Calculated properties

Compound	Space group	Case	Method	Remark	Result
rhombohedral ZnGa4P4S	R3m	-	DD-PBE0	-	theoretical minimum direct energy gap 2.254 eV
rhombohedral magnesium mercury zinc telluride (MgHg3ZnTe5)	R3m	-	DFT-PBEsol	without LO-TO splitting	highest phonon wavenumber at q = 0 (without LO–TO splitting) 258 cm^-1
tetragonal Sc-Au-Zn compound Sc3Au2Zn	P4/mmm	-	PBEsol+SOC	-	mean density of states in a window of roughly ±0.2 eV centred on EF 0.811 states/eV per atom
3R-silver aluminium oxide	-	-	r2SCAN+D4	-	static dielectric constant ε0 10.1
tetragonal ordered Mg0.25Cd0.75At2	I-42m	-	DFT (LDA)	-	atomic volume 41.4 Å^3/atom
cubic Hf-Ru-Ir-Al compound HfRuIrAl	F-43m	under uniaxial strain of +2% in the [111] direction, other dimensions fixed	DFT-r2SCAN	-	average nearest-neighbor distance ⟨dNN⟩ 2.707 angstrom; minimum first-shell coordination distance d_min of Al 2.706 angstrom; distance from Al to its farthest first-shell neighbor 2.765 angstrom
monoclinic barium indium germanide (BaInGe)	C2/m	-	DFT-PBEsol	-	atomic volume 28.4 Å^3/atom
Al3Sb2As	Cm	-	optPBE-vdW	doubtful: it includes the strain energy of another functional's geometry	formation energy per atom -0.30 eV/atom
rhombohedral lanthanum ruthenium arsenide (LaRuAs2)	R-3m	-	PET-MAD-S 1.6 (machine-learned potential)	-	formation energy per atom -0.90 eV/atom
hexagonal Pt-Ni compound PtNi5	P-6m2	ε_biax = +1.5% in the (0001) plane	DFT-HSE06	doubtful	energy relative to the unstrained structure 3.718 meV atom⁻¹; average in-plane normal stress (+ tensile, − compressive) 5.194 GPa
rhombohedral Sr2BN2H	R-3m	-	DFT-PBEsol	-	atomic volume 18.1 Å^3/atom
tetragonal V-Cr compound V4Cr	I4/m	-	PET-OMat-S (machine-learned potential)	-	atomic volume 13.0 Å^3/atom
orthorhombic La-Cu-Ni compound La3CuNi	Cmcm	-	rev-vdW-DF2	doubtful: it includes the strain energy of another functional's geometry	formation energy per atom -0.15 eV/atom
orthorhombic gallium orthovanadate (GaVO4)	Cmcm	-	PET-OMAD-S (machine-learned potential)	-	mean phonon thermal conductivity κph at a temperature of 300 K 11.04 W/(m·K); directionally averaged lattice thermal conductivity at room temperature without isotope scattering 11.11 W/(m·K)
hexagonal rhodium monoboride (RhB)	P-6m2	-	DFT-PBEsol	-	atomic volume 10.2 Å^3/atom
tetragonal Ru-Rh-Pt-Al compound RuRhPt2Al4	P4mm	-	DFT-HSE06	-	atomic volume 13.7 Å^3/atom
orthorhombic Zr-Ta-Ir-Rh compound Zr6Ta3Ir2Rh	Cmmm	ε_biax = +1.5% in the (100) plane	DFT-PBEsol	-	distance from Ta to its farthest first-shell neighbor 3.461 angstrom; lattice strain perpendicular to the (100) planes -1.476 %
NiAs-type NbS	P63/mmc	-	DFT-r2SCAN	-	lowest Γ-point phonon frequency excluding acoustic modes (imaginary reported as negative) 145.8 cm^-1
tetragonal RuAsO4	I41md	-	MS-B86bl	-	atomic volume 10.5 Å^3/atom
hcp aluminium	P63/mmc	[1-100], [0001] shear strain component = +2.4%	DFT-r2SCAN	-	average nearest-neighbor distance ⟨dNN⟩ 2.804 angstrom; minimum first-shell coordination distance d_min of Al 2.804 angstrom; distance from Al to its farthest first-shell neighbor 2.868 angstrom
SnSiO4	Cmmm	+3% shear strain between [001] and [010]	DFT-r2SCAN	-	average nearest-neighbor distance ⟨dNN⟩ 1.825 angstrom; minimum first-shell coordination distance d_min of Si 1.753 angstrom; distance from Si to its farthest first-shell neighbor 1.891 angstrom
monoclinic Co-Ir-Ni compound Co4Ir2Ni3	C2/m	-	DFT (LDA)	-	mean density of states in a window of roughly ±0.4 eV centred on EF 1.667 states/eV per atom; degree of spin polarisation around EF -6.45 %; largest single-site spin moment (m_max) 0.470 Bohr magnetons
trigonal ScInGaAl3P6	P3	-	DFT-HSE06	-	atomic volume 22.2 Å^3/atom
MgPb2SnS4	C2/m	-	PET-OMat-S (machine-learned potential)	-	GH 27.64 GPa; aggregate Young's modulus Y (VRH) 70.54 GPa; polycrystalline Poisson's ratio ν (Hill average) 0.276; polycrystalline longitudinal sound velocity 3.906 km/s; shear sound speed (polycrystalline) 2.172 km/s; Debye temperature derived from elastic moduli 248.7 K